scalar-relativistic MP2 predicts that a neutral Al atom interacting with a neutral La atom in vacuum (classical trajectories on the repulsive branch of the lowest potential curve found, at the stated c.m. energy) (remark: not checked against measurements) has a diffusion cross section at 100 eV of 4.54 Å², a diffusion cross section at 300 eV of 2.51 Å², a diffusion cross section at 1000 eV of 1.23 Å² and a diffusion cross section at 3000 eV of 0.584 Å². scalar-relativistic MP2 gives a neutral Li atom interacting with a neutral Hf atom in vacuum (classical trajectories on the repulsive branch of the lowest potential curve found, at the stated c.m. energy) (remark: not checked against measurements) a diffusion cross section at 100 eV of 2.11 Å², a diffusion cross section at 300 eV of 1.12 Å², a diffusion cross section at 1000 eV of 0.505 Å² and a diffusion cross section at 3000 eV of 0.214 Å². scalar-relativistic ωB97M-V predicts that a neutral B atom interacting with a neutral Te atom in vacuum (classical trajectories on the repulsive branch of the lowest potential curve found, at the stated c.m. energy) (remark: not checked against measurements) has a diffusion cross section at 100 eV of 2.81 Å², a diffusion cross section at 300 eV of 1.54 Å², a diffusion cross section at 1000 eV of 0.709 Å² and a diffusion cross section at 3000 eV of 0.298 Å². scalar-relativistic PBE0 predicts that a neutral Be atom interacting with a neutral Ba atom in vacuum (classical trajectories on the repulsive branch of the lowest potential curve found, at the stated c.m. energy) (remark: not checked against measurements) has a diffusion cross section at 100 eV of 2.88 Å², a diffusion cross section at 300 eV of 1.48 Å², a diffusion cross section at 1000 eV of 0.645 Å² and a diffusion cross section at 3000 eV of 0.262 Å². scalar-relativistic LDA predicts that a neutral Sn atom interacting with a neutral W atom in vacuum (classical trajectories on the repulsive branch of the lowest potential curve found, at the stated c.m. energy) (remark: not checked against measurements) has a diffusion cross section at 100 eV of 5.49 Å², a diffusion cross section at 300 eV of 3.57 Å², a diffusion cross section at 1000 eV of 2.06 Å² and a diffusion cross section at 3000 eV of 1.16 Å². scalar-relativistic ωB97M-V predicts that a neutral Cs atom interacting with a neutral W atom in vacuum (classical trajectories on the repulsive branch of the lowest potential curve found, at the stated c.m. energy) (remark: not checked against measurements) has a diffusion cross section at 100 eV of 5.93 Å², a diffusion cross section at 300 eV of 3.82 Å², a diffusion cross section at 1000 eV of 2.17 Å² and a diffusion cross section at 3000 eV of 1.22 Å². scalar-relativistic r2SCAN gives a neutral P atom interacting with a neutral Mo atom in vacuum (classical trajectories on the repulsive branch of the lowest potential curve found, at the stated c.m. energy) (remark: not checked against measurements) a diffusion cross section at 100 eV of 3.80 Å², a diffusion cross section at 300 eV of 2.32 Å², a diffusion cross section at 1000 eV of 1.14 Å² and a diffusion cross section at 3000 eV of 0.548 Å². scalar-relativistic MP2 predicts that an isolated pair of neutral Cu and Sn atoms (lowest electronic state found, classical scattering by the repulsive part of the potential, by centre-of-mass energy) (remark: not checked against measurements) has a diffusion cross section at 100 eV of 4.34 Å² and a diffusion cross section at 300 eV of 2.81 Å². scalar-relativistic Hartree-Fock gives a neutral S atom interacting with a neutral In atom in vacuum (classical trajectories on the repulsive branch of the lowest potential curve found, at the stated c.m. energy) (remark: not checked against measurements) a diffusion cross section at 100 eV of 4.07 Å², a diffusion cross section at 300 eV of 2.44 Å² and a diffusion cross section at 1000 eV of 1.30 Å². scalar-relativistic LDA gives a neutral Xe atom interacting with a neutral Hg atom in vacuum (classical trajectories on the repulsive branch of the lowest potential curve found, at the stated c.m. energy) (remark: not checked against measurements) a diffusion cross section at 100 eV of 6.05 Å², a diffusion cross section at 300 eV of 3.96 Å², a diffusion cross section at 1000 eV of 2.32 Å² and a diffusion cross section at 3000 eV of 1.29 Å². scalar-relativistic LDA predicts that a neutral Y atom interacting with a neutral W atom in vacuum (classical trajectories on the repulsive branch of the lowest potential curve found, at the stated c.m. energy) (remark: not checked against measurements) has a diffusion cross section at 100 eV of 4.82 Å², a diffusion cross section at 300 eV of 3.21 Å², a diffusion cross section at 1000 eV of 1.86 Å² and a diffusion cross section at 3000 eV of 1.03 Å². scalar-relativistic MP2 predicts that an isolated pair of neutral Na and Te atoms (lowest electronic state found, classical scattering by the repulsive part of the potential, by centre-of-mass energy) (remark: not checked against measurements) has a diffusion cross section at 100 eV of 3.65 Å², a diffusion cross section at 300 eV of 2.21 Å² and a diffusion cross section at 1000 eV of 1.09 Å².